GeSi2S6 in C2/c was studied in r²SCAN+rVV10, where its shear modulus equals 22 GPa and its Young's modulus equals 53 GPa.